First-principles data

Compound & Case & Method & Minimum Hirshfeld spin population of an individual coordinated methyl group & max. Hirshfeld spin population per Me ligand \\
\hline
gaseous GeH2Me2⁺ & doublet, cation of: dimethylgermane & ωB97X-D3(BJ) & 0.05 & 0.69 \\
gaseous PtHMe3⁻ & doublet, anion of: hydridotrimethylplatinum & ωB97X-D3(BJ) & 0.02 & 0.20 \\
gaseous ZrCpMe3⁻ & doublet, anion of: (cyclopentadienyl)trimethylzirconium & ωB97X-D3(BJ) & 0.03 & 0.04 \\
gaseous Al(MeCp)Me2⁺ & doublet, cation of: dimethyl(methylcyclopentadienyl)aluminium & ωB97X-D3(BJ) & 0.05 & 0.08 \\
gaseous Al(EtCp)Me2⁺ & doublet, cation of: (ethylcyclopentadienyl)dimethylaluminium & ωB97X-D3(BJ) & 0.04 & 0.08 \\
gaseous BHMe2⁺ & doublet, cation of: dimethylborane & ωB97X-D3(BJ) & 0.06 & 0.48 \\